Computed values

Crystal & Symmetry & Case & Functional & γ_surf [J/m²] \\
\hline
(31-1) Sc2V3O8 surface & C2/m, #12 & - & r2SCAN & 1.19 \\
MgAl & P4/mmm & (201) surface & r2SCAN & 0.84 \\